DFT results

r2SCAN meta-GGA predicts that polar orthorhombic (Pca21) Hf0.5Zr0.5O2 with Y on 3.12% of the cation sites and P on 3.12% of the cation sites (stress-free, one quasi-random Hf15Zr15YPO64 cell) (remark: not checked against measurements) has a B_H of 197 GPa and an arithmetic mean of the Voigt and Reuss shear moduli of 98 GPa.

DFT (PBEsol) gives polar orthorhombic Hf₀.₅Zr₀.₅O₂ whose cation sites are 6.25% Al and 3.12% Ti, with 1.56% of the O sites vacant to compensate (unstressed, disorder represented by a single Zr₁₅Hf₁₄Al₂TiO₆₃ quasirandom cell) (remark: not checked against measurements; uncertain, as one strain is very soft) a B_H of 198 GPa and an arithmetic mean of the Voigt and Reuss shear moduli of 87 GPa.

DFT (PBEsol) predicts that polar orthorhombic (Pca21) ZrO2 with Sc on 6.25% of the cation sites and Cl on 3.12% of the anion sites (stress-free, one quasi-random Zr30Sc2O62Cl2 cell) (remark: not checked against measurements) has a B_H of 192 GPa and an arithmetic mean of the Voigt and Reuss shear moduli of 97 GPa.

r2SCAN+rVV10 gives cation-codoped polar orthorhombic Hf₀.₅Zr₀.₅O₂ containing Ba (3.12% of cation sites) and Ta (6.25% of cation sites) (unstressed, disorder represented by a single Zr₁₅Hf₁₄Ta₂BaO₆₄ quasirandom cell) (remark: not checked against measurements) a B_H of 205 GPa and an arithmetic mean of the Voigt and Reuss shear moduli of 107 GPa.

r2SCAN+rVV10 predicts that tetragonal (P42/nmc) HfO2 with La on 6.25% of the cation sites and compensating vacancies on 1.56% of the O sites, with the dopants filling adjacent cation planes in turn, normal to the polar phase's c axis (stress-free, Hf30La2O63 cell) (remark: not checked against measurements; the tetragonal cell is distorted, and is tetragonal only on average) has a B_H of 221 GPa and an arithmetic mean of the Voigt and Reuss shear moduli of 91 GPa.

DFT (PBEsol) gives polar Pca2₁ HfO₂ containing K on 6.25% of cation sites together with compensating O-site vacancies on 4.69% of O sites (unstressed, disorder represented by a single Hf₃₀K₂O₆₁ quasirandom cell) (remark: not checked against measurements; the polar phase is strongly distorted) a B_H of 183 GPa and an arithmetic mean of the Voigt and Reuss shear moduli of 86 GPa.

r2SCAN+rVV10 gives ZrO₂ in the tetragonal P42/nmc phase with 3.12% anion-site C substitution and compensating vacancies on 3.12% of the O sites (unstrained Zr₃₂C₂O₆₀ supercell) (remark: not checked against measurements) a B_H of 197 GPa and an arithmetic mean of the Voigt and Reuss shear moduli of 72 GPa.